one Ta atom on a perfect, vacancy-free 1H-WS2 ML sheet (freestanding) was studied in rev-vdW-DF2 on r²SCAN+rVV10 geometries (remark: not checked against measurements; a trap on the path costs more to leave; assumes that the spin changes freely), where its barrier to pass through the sheet from where it lands equals 1.89 eV.